DFT results

Crystal; System; Theory; Remark; Result
4H-silicon carbide; Rh interstitial defect, net spin 1 μB at charge 0 and 0 μB at charge -1; HSE06 hybrid DFT; "the carrier changes its orbital on the way; from an extrapolated curve; such barriers missed their lab check, and real ones can be far lower"; classical hole capture barrier at charge -1 from the configuration coordinate diagram 0.74 eV
pristine surface of amorphous InGaZnO4; "C atom (in C6H15InN; bonded to 2 H and 2 C) of reacted (3-dimethylaminopropyl)dimethylindium (split into C6H15InN (on O) and CH3 (on In)), coverage 0.86 per nm²"; r2SCAN+rVV10; "one small patch, and a learned potential made the glass; other products may be lower"; "d(C–H) 1.09 Å; bonded C–C distance 1.53 Å; vertical distance above the highest heavy atom of the adsorbate-free surface 2.6 Å"